Computed values

formula	symmetry	system	method	remark	result
HfO2(001) (monoclinic, clean surface)	-	C atom (bonded to H and 2 C, and to Hf of the surface; one of 2 alike) of intact adsorbed Ru(EtCp)2, θ = 0.95 nm⁻²	r²SCAN ΔSCF on r²SCAN+rVV10 geometries	its lab check passed, but had no case like this; the surface is metastable, as it has a lower form; partly dissociated, with a bond stretched by over 18%; a bond of the surface opens	C 1s core ionization energy (relative to the vacuum level of the surface with no adsorbate, calibrated using one experimental peak) 289.79 eV
bare Au(111) surface	-	ordered monolayer of the alcohol C8H18O (R-OH → RO* + ½ H2, R = octyl)	BEEF-vdW on rev-vdW-DF2 geometries	not checked against measurements; without the herringbone reconstruction; a small difference, which magnifies errors	incremental reaction energy per added molecule (3.92 → 4.58 nm⁻², negative if exothermic) -0.1 eV; incremental reaction energy per added molecule (4.58 → 5.49 nm⁻², negative if exothermic) 1.5 eV
m-ZrO2	-	Ti–Mg defect pair (Ti_Zr–Mg_Zr), charge -1, spin 1/2, about C1 symmetry, nucleus: Zr with 7 O at 2.06 to 2.26 Å, 2.26 Å from the atom with the most spin	DD-PBE0 on HSE06 geometries	this charge is never the stable one; the isotropic part lacks core polarization	anisotropic component (A∥ − A_iso)/2 of the ⁹¹Zr hyperfine tensor 0.37 MHz
the reaction O3* → O2* + O* on Ir(111) precovered with 1.9 hfac per nm²	-	1.61 nm² cell, hfac: hexafluoroacetylacetonate	harmonic transition-state theory on rev-vdW-DF2	this method missed its lab check on clean surfaces' barriers; no saddle, as the path falls straight to the products	log10 of the reverse reaction rate per site in s⁻¹ at unit coverages and 300 °C -4.4; log10 γ (reaction probability per gas-phase collision with the surface, no blocking by the layer, 300 °C) 0.0
hexagonal La2O3	P-3m1, trigonal	Zr–Y defect pair (Zr_La–Y_La), charge 0, spin 1/2, about Cs symmetry, nucleus: Zr with 5 O at 2.06 to 2.13 Å, part of the defect and with the most spin	HSE06 hybrid DFT	this charge is never the stable one; the isotropic part is numerically unsure by about 3 MHz; the isotropic part lacks core polarization	isotropic component of the ⁹¹Zr hyperfine tensor -0.09 MHz
amorphous Y2Si2O7 network	-	reaction Y-O + NH3 → Y-NH2 + H-O of one molecule with one Y-O bond, reacting bond 2.26 Å long, chosen for low transition-state and product energies, attacked atom Y bonded to 8 O, leaving atom O bonded to 1 Si and 2 Y, angles 98° and 141° to the bond	r²SCAN+rVV10	a learned potential made the glass; other bonds change too	zero-point energy correction to the pre-reaction complex energy (relative to the free gas and the empty glass) 0.14 eV
silicon oxidation by aqueous H2O2 in the cluster approximation (Si-Si bond of Si(OH)3-SiH2SiH3)	-	3 more waters included explicitly, 1 mol dm⁻³ etchant, oxidation proceeds stepwise	ωB97M-V/SMD//B3LYP-D4	this method missed its lab check	maximum Gibbs energy rise from the reactants or any minimum to a later transition state at 25 °C 107.4 kJ mol⁻¹; log10 k (Eyring, per bond, k in s⁻¹, 25 °C, 1 M etchant) -6.0; dilute-limit log k at 25 °C (k = second-order Eyring rate constant per bond in M⁻¹ s⁻¹) -6.0
amorphous Ga2O3	-	reaction Ga-O + H2S → Ga-SH + H-O of one molecule with one Ga-O bond, at one 1.85 Å bond picked as typical, with the attacked Ga bonded to 5 O, and the leaving O to 2 Ga at an angle of 126° to the bond, with the molecule beside it, before it reacts	r²SCAN+rVV10	a learned potential made the glass; other bonds change too	r(Ga_attacked–O_leaving) 1.83 Å; Ga–S_mol distance at the attacked Ga 2.69 Å; separation between the incoming molecule's S and the transferred H 1.36 Å; d(O_leaving–H_transferred) 3.90 Å